Computed values

We ran HSE06 ΔSCF on r²SCAN+rVV10 geometries on an N atom (bonded to 2 C and Sn, and to Zn of the surface) of intact adsorbed Sn(NMe2)4 on bare, unpassivated amorphous InGaZnO4 (coverage 0.86 per nm²) (remark: not checked against measurements; one small patch, and a learned potential made the glass) and found that its core-level N 1s binding-energy shift (relative to N bonded to 2 C and Sn in gaseous Sn(NMe2)4) is 1.35 eV. When polar Pca2₁ orthorhombic HfO2 ((101) film at -3% biaxial strain) is calculated with DFT (LDA) (remark: not checked against measurements), the lattice constant a is 5.185 Å, the lattice constant b is 4.828 Å and the lattice constant c is 4.986 Å. We ran optB88-vdW//rev-vdW-DF2 on delta-Ni2Al3 (P-3m1) and found that its formation energy is -0.65 eV/atom. In experiments on it, the formation enthalpy is -282.4 kJ/mol, or -0.5854 eV/atom (hexagonal, 298 K). When NH3 adsorbed on Ru(0001) precovered with 1.3 chd per nm² (1.59 nm² cell, chd: 1,3-cyclohexadiene) is calculated with optB88-vdW//rev-vdW-DF2 (remark: the same calculation in rev-vdW-DF2 missed its lab check on clean surfaces; the search may have missed a lower arrangement of the layer), the adsorption energy (negative if bound) is -0.98 eV. We ran r²SCAN+rVV10 on the band of the Si-H stretch of SiH2 bonded to C and Ge (2 modes per cell) at the reacting site after the step SiH3CH3(g) → SiH2CH3* + H* (at the two atoms of one dimer (bare Si and bare Ge)) on bare silicon (001) surface with a 2×1 reconstruction (2.4 nm² cell) (remark: the product may have lower forms) and found that its harmonic wavenumber (intensity-weighted mean) is 2186 cm-1, its anharmonic wavenumber (Morse estimate) is 2108 cm-1 and its harmonic wavenumber with D in place of H is 1571 cm-1. We ran DFT-PBEsol on gallium-doped wurtzite Al0.75Sc0.25N (8.33% of cation sites) ((0001) film at +3% biaxial strain, one quasi-random Al32Sc12Ga4N48 cell) (remark: not checked against measurements) and found that its longitudinal sound speed along c at open circuit is 8.23 km/s. We ran optB88-vdW//rev-vdW-DF2 on the reaction HCOOH* → COOH* + H* on Mo(110) (remark: not checked against measurements) and found that its reaction energy (each species adsorbed separately) is -0.34 eV. When the reaction O-H* + O-SiH3* → (O)2SiH2* + H2 (later ligand exchange; following O-H* + SiH3(NiPr2) → O-SiH3* + HNiPr2; the grafted Si is bonded to one O of the surface) on OH-covered a-SiO2 with 4.1 OH nm⁻² (1.45 nm² cell) is calculated with r²SCAN+rVV10 (remark: one patch of a glass that a learned potential made), the H-H distance at the transition state (a bond that the reaction forms) is 1.11 Å, the Si-O distance at the transition state (a bond that the reaction forms) is 1.82 Å, the H-O distance at the transition state (a bond that the reaction forms) is 1.26 Å, the O-H distance at the transition state (a bond that the reaction breaks, shorter of two) is 1.11 Å, the O-H distance at the transition state (a bond that the reaction breaks, longer of two) is 1.16 Å and the Si-H distance at the transition state (a bond that the reaction breaks) is 1.66 Å. When the gas-phase dissociative electron attachment e⁻ + NH2Br → NHBr + H⁻ is calculated with ωB97M-V//ωB97X-D3(BJ) (remark: not checked against measurements), the thermochemical threshold energy at 0 K is 3.21 eV. We ran ωB97M-V//ωB97X-D3(BJ) on the abstraction IrCl3(g) + SiH3(g) → IrCl2(g) + SiH3Cl(g) (remark: this method missed its lab check on transition metals' reaction enthalpies; strong spin-orbit coupling is left out) and found that its reaction enthalpy at 298 K is -238.8 kJ/mol, its Gibbs energy of reaction at 100 °C and 1 bar is -230.3 kJ/mol, its Gibbs energy of reaction at 200 °C and 1 bar is -227.8 kJ/mol, its Gibbs energy of reaction at 300 °C and 1 bar is -225.2 kJ/mol and its Gibbs energy of reaction at 400 °C and 1 bar is -222.6 kJ/mol. We ran DFT-r2SCAN on wurtzite GaN with Lu on 16.7% of the cation sites ((0001) film at +1% biaxial strain, one quasi-random Ga40Lu8N48 cell) (remark: not checked against measurements) and found that its static permittivity perpendicular to c (at fixed strain) is 10.40 and its static permittivity along c (at fixed strain) is 12.12. We ran LAK on r²SCAN geometries on a Zn atom (neighbours O at 1.90, 1.96 and 1.99 Å; nearest metal Zn at 2.79 Å; 1.69 Å from the defect) at an O vacancy (charge +1; the missing O was bonded to 1 In and 3 Zn; nearest metals Zn at 1.7 Å, In at 1.8 Å, Zn at 2.2 Å, Zn at 2.7 Å and In at 3.2 Å) in amorphous In-Zn-O with In:Zn = 1:2 (remark: a learned potential made the glass; it may ionize in a larger cell; this form is never the stable one in HSE06) and found that its net s spin on the atom (in its PAW sphere) is 0.047 electrons, its net p spin on the atom (in its PAW sphere) is 0.047 electrons and its net d spin on the atom (in its PAW sphere) is 0.006 electrons. We ran HSE06-D3(BJ)//r²SCAN+rVV10 on the ligand transfer F* + AlCl(CH3)2 → CH3* + AlFCl(CH3), which hands CH3 to a top Ga atom (originally bonded to 3 F and 2 O) on fluorine-passivated β-Ga2O3(010) with 11.6 fluorine atoms per nm² (1.37 nm² cell) (remark: r2SCAN+rVV10 missed its lab check on barriers; a higher saddle may lie on the way; the saddle covers only a later part of the step; the saddle covers only part of the step; the saddle may be that of another motion; the surface is metastable, as it has a lower form) and found that its reverse barrier (from the adsorbed products) is 0.24 eV. When the gas-phase dissociation CrO2Cl → CrO2 + Cl is calculated with PBE0-D3(BJ)//ωB97X-D3(BJ) (remark: not checked against measurements; the double hybrid and the other functionals disagree), the bond dissociation energy at 0 K is 3.53 eV. When the reaction RuO* → Ru* + O* on Ru/Si-terminated CsCl-type RuSi(110) is calculated with harmonic transition-state theory on RPBE//rev-vdW-DF2, the log10 of the forward rate constant in s⁻¹ (200 °C) is 2.4, the log10 of the forward rate constant in s⁻¹ (300 °C) is 4.2, the log10 of the forward rate constant in s⁻¹ (400 °C) is 5.4 and the log10 of the backward rate constant in s⁻¹ (300 °C, per site at unit coverages) is 5.5. We ran rev-vdW-DF2 on the elementary step AlClF* + * → AlF* + Cl* on Al3Ti(110) with Al termination and found that its Al-Cl distance in the transition state (breaking bond) is 3.16 Å, its magnitude of the transition state's imaginary frequency (rigid slab) is 75 cm-1, its net Bader charge on the adsorbate in the transition state is -0.97 e and its zero-point correction to the forward barrier is -0.02 eV.